cubic Ir (iridium) (Fm-3m), S bound to a monovacancy, S adjacent to 8 Ir / DFT (r2SCAN) / shortest S-Ir interatomic distance: 2.36 Å / S offset from the closest perfect-lattice Ir position (a vacancy): 0.61 Å